Computed values

* scission by aqueous HF$_{2}$⁻ of the Ti–N bond in a TiF$_{3}$-NH$_{2}$ cluster modeling the oxidized surface of titanium nitride, 3 additional explicit H₂O, etchant at 1 mol L⁻¹, path starting with binding of the new group at the metal center: PBE0-D3(BJ)/SMD//B3LYP-D4 (remark: this method missed its lab check; the change with temperature is unreliable; another path, with a much lower barrier, may be taken instead; the metal has fewer neighbors than in many solids, so may react far more easily than its film; the metal may hold too few waters; ωB97M-V's barriers on metals are below measured ones) lg(k/s⁻¹) per bond from Eyring theory at 80 °C and c(etchant) = 1 mol/L 6.1
* aqueous-phase oxidation of the germanium–silicon bond in Ge(SiH$_{3}$)$_{3}$-SiH$_{3}$ (a model cluster for SiGe) using H$_{2}$O$_{2}$ as the oxidant along with NH$_{3}$, microsolvated by 3 additional waters, 1 M etchant with its components preassociated, oxidation via a stepwise route: ωB97M-V/C-PCM//B3LYP-D4 (remark: this method missed its lab check; the change with temperature is unreliable; ωB97M-V's barriers for Ge and SiGe are far above those from measured etch rates) log10 of the Eyring rate constant per bond (s⁻¹) at 80 °C and 1 M preassociated etchant 1.0
* aqueous cleavage of the Si-O bond of Si(C(CH3)3)(CH3)2-OSiH3 (a cluster model of a silylated oxide or low-k film) by F⁻, 3 added explicit waters, c(etchant) = 1 mol/L, along the associative path: r²SCAN-D4/SMD//B3LYP-D4 (remark: this method missed its lab check; the change with temperature is unreliable) lg(k/s⁻¹) per bond from Eyring theory at 80 °C and c(etchant) = 1 mol/L -4.5
* cleavage of the Si-N bond in Si(NH$_{2}$)(OH)$_{2}$-NHSiH$_{3}$ (Si3N4 cluster model) by aqueous HF in the presence of HCl, reactants plus 3 explicit H2O, preformed etchant complex conc. 1 M, associative mechanism: LC-ωPBE-D3(BJ)/SMD//B3LYP-D4 (remark: this method missed its lab check; the change with temperature is unreliable; probably overstates the barrier, as another protonated group would leave first; rough, as its top isn't a saddle; ωB97M-V's Si-N barriers are far below those from measured etch rates) log10 of the Eyring rate constant per bond (s⁻¹) at 80 °C and 1 M preassociated etchant 9.0
* Si–H cleavage reaction of SiF$_{3}$-H with NH$_{2}$O⁻ in water, 3 added explicit waters, c(etchant) = 1 mol/L, along the associative path: r²SCAN-D4/SMD//B3LYP-D4 (remark: this method missed its lab check; the change with temperature is unreliable) lg(k/s⁻¹) per bond from Eyring theory at 80 °C and c(etchant) = 1 mol/L 6.1
* aqueous oxidation of the Ge-Si bond of GeH2-Si on an edge of a ten-atom cage cut from silicon and capped with H, as on a (100) face, with Si elsewhere (a cluster model of SiGe) by H2O2, 1 M etchant, +3 explicit H2O, multi-step oxidation: LC-ωPBE-D3(BJ)/SMD//B3LYP-D4 (remark: this method missed its lab check; the change with temperature is unreliable; ωB97M-V's barriers for Ge and SiGe are far above those from measured etch rates) lg(k/s⁻¹) per bond from Eyring theory at 80 °C and c(etchant) = 1 mol/L -12.0
* the aqueous cleavage of the B-N bond of B(NH2)2-NHB(NH2)2 (a cluster model of boron nitride) by OH⁻, 3 further explicit waters, etchant at 1 mol/L, associative path: r²SCAN-D4/SMD//B3LYP-D4 (remark: this method missed its lab check; the change with temperature is unreliable) lg(k/s⁻¹) per bond from Eyring theory at 80 °C and c(etchant) = 1 mol/L -2.5
* wet-etch reaction in which aqueous OH⁻ breaks the Si-Si bond of silicon modeled as a SiF$_{3}$-Si(SiH$_{3}$)$_{3}$ cluster, 3 added explicit waters, c(etchant) = 1 mol/L, along the associative path: PBE0-D3(BJ)/SMD//B3LYP-D4 (remark: this method missed its lab check; the change with temperature is unreliable) lg(k/s⁻¹) per bond from Eyring theory at 80 °C and c(etchant) = 1 mol/L 5.6
* the aqueous cleavage of the Hf-N bond of HfF3-NHHf(OH)3 (a cluster model of the oxidised surface of a nitride of Hf) by HF, 3 further explicit waters, etchant at 1 mol/L, a path on which the metal first binds the new group: PBE0-D3(BJ)/SMD//B3LYP-D4 (remark: this method missed its lab check; the change with temperature is unreliable; the metal has fewer neighbors than in many solids, so may react far more easily than its film; the metal may hold too few waters; ωB97M-V's barriers on metals are below measured ones; forms with a further bridge, which can be much lower, were left out) lg(k/s⁻¹) per bond from Eyring theory at 80 °C and c(etchant) = 1 mol/L 3.4
* the aqueous cleavage of the Si-O bond of SiH3-OSiH3 (a cluster model of hydrogen silsesquioxane) by OH⁻, 3 further explicit waters, etchant at 1 mol/L, associative path: LC-ωPBE-D3(BJ)/SMD//B3LYP-D4 (remark: this method missed its lab check; the change with temperature is unreliable) lg(k/s⁻¹) per bond from Eyring theory at 80 °C and c(etchant) = 1 mol/L 6.4
* HF attack on a WO$_{2}$(OH)-OWO$_{2}$OH cluster representing WO$_{3}$ with W–O bond rupture in aqueous medium, 1 M etchant, no further explicit water, pathway beginning with the metal binding the incoming group: r²SCAN-D4/SMD//B3LYP-D4 (remark: this method missed its lab check; the change with temperature is unreliable; the metal has fewer neighbors than in many solids, so may react far more easily than its film; the metal may hold too few waters; ωB97M-V's barriers on metals are below measured ones; forms with a further bridge, which can be much lower, were left out) lg(k/s⁻¹) per bond from Eyring theory at 80 °C and c(etchant) = 1 mol/L 6.3
* Zr(OSiH$_{3}$)$_{2}$(OH)-OSiH$_{3}$ (cluster model of zirconium silicate) undergoing acid hydrolysis of its Zr-O bond by H$_{3}$O⁺ in water, hydrolysis reaction, 3 additional explicit waters, etchant concentration 1 mol/L: r²SCAN-D4/SMD//B3LYP-D4 (remark: this method missed its lab check; the change with temperature is unreliable; the metal has fewer neighbors than in many solids, so may react far more easily than its film; the metal may hold too few waters; ωB97M-V's barriers on metals are below measured ones; forms with a further bridge, which can be much lower, were left out) lg(k/s⁻¹) per bond from Eyring theory at 80 °C and c(etchant) = 1 mol/L 5.5, lg(k/s⁻¹) per bond from Eyring theory at 160 °C and c(etchant) = 1 mol/L 7.1
* wet-etch scission of the Si-N bond in the silicon oxynitride cluster Si(OSiH$_{3}$)(NH$_{2}$)$_{2}$-NHSiH$_{3}$ by HF plus HCl, reactants plus 3 explicit H2O, preformed etchant complex conc. 1 M, associative mechanism: PBE0-D3(BJ)/SMD//B3LYP-D4 (remark: this method missed its lab check; the change with temperature is unreliable; probably overstates the barrier, as another protonated group would leave first; ωB97M-V's Si-N barriers are far below those from measured etch rates) log10 of the Eyring rate constant per bond (s⁻¹) at 80 °C and 1 M preassociated etchant 7.8
* breaking of the Ge–O bond of cluster Ge(GeH$_{3}$)$_{3}$–OGeH$_{3}$ (model of the native oxide on germanium) by HF$_{2}$⁻ ions in water, 3 added explicit waters, c(etchant) = 1 mol/L, along the associative path: LC-ωPBE-D3(BJ)/SMD//B3LYP-D4 (remark: this method missed its lab check; the change with temperature is unreliable) lg(k/s⁻¹) per bond from Eyring theory at 80 °C and c(etchant) = 1 mol/L 2.0
* HF attack on a GaCl$_{2}$(H$_{2}$O)-NHGa(OH)$_{2}$(H$_{2}$O) cluster representing GaN with Ga–N bond rupture in aqueous medium, 3 additional explicit H₂O, etchant at 1 mol L⁻¹, path starting with binding of the new group at the metal center: ωB97M-V/C-PCM//B3LYP-D4 (remark: this method missed its lab check; the change with temperature is unreliable; the metal has fewer neighbors than in many solids, so may react far more easily than its film; the metal may hold too few waters; ωB97M-V's barriers on metals are below measured ones; forms with a further bridge, which can be much lower, were left out) lg(k/s⁻¹) per bond from Eyring theory at 80 °C and c(etchant) = 1 mol/L 6.4
* Si-Si bond oxidation by H$_{2}$O$_{2}$ in water (silicon cluster model Si(SiH$_{3}$)(OH)$_{2}$-SiH$_{3}$), one-step oxidation at an etchant concentration of 1 mol/L, without further explicit waters: ωB97M-V/C-PCM//B3LYP-D4 (remark: this method missed its lab check; the change with temperature is unreliable; probably too high, as this functional overestimates saddles with a long O-O bond) lg(k/s⁻¹) per bond from Eyring theory at 80 °C and c(etchant) = 1 mol/L -8.4